First-principles data

- Br6KRh [R-3]: r2SCAN average volume per atom 28.2 A^3/atom
- O6S2Sm6Te [P-31m]: PBEsol+SOC maximum local spin moment 5.022 μB, maximum absolute local orbital moment 1.971 μB
- Cu2Ni [Cmcm]: HSE06 average volume per atom 11.4 A^3/atom
- AlMoV2 [P42/mmc], -1% uniaxial deformation along [110]: r2SCAN a-axis lattice constant 4.801 angstrom, cell parameter along the c axis 4.931 angstrom, ρ 6.570 g/cc, average nearest-neighbor distance ⟨dNN⟩ 2.476 angstrom, shortest Mo nearest-neighbour distance 2.465 angstrom, longest Mo–X distance (X = first-shell neighbor) 2.980 angstrom
- Al3Fe5 [Cmmm], +1.5% axial strain along [001] at fixed cross-section: PET-OMat-S (machine-learned potential) strain energy 2.154 meV per atom, uniaxial stress (+ tensile, − compressive) 3.887 GPa
- TiCo2NiSi5 [P3m1]: GFN1-xTB (tight binding) softest optical mode frequency at q = 0 (negative if unstable) 57.27 cm^-1
- CoCu4In [F-43m], +0.8% biaxial strain in the (001) plane: mBEEF computed band gap 0.00 eV
- AuV8 [I4/mmm]: optB88-vdW DOS within ~0.2 eV of EF 1.027 states/eV per atom
- Cr4VW [Pmma]: PET-OMat-S (machine-learned potential) bulk modulus 228 GPa
- CdO2Pb2S2Zn [P3m1]: r²SCAN+rVV10 (remark: doubtful) electron band mass 0.39 m0
- CaZn [Pnma]: MACE-MPA-0 (machine-learned potential) bulk modulus 33 GPa
- Br4Cl2LuY [C2], (001)-plane biaxial strain: +1.5%: PET-MAD-S 1.6+D3(BJ) (machine-learned potential) average volume per atom 33.9 A^3/atom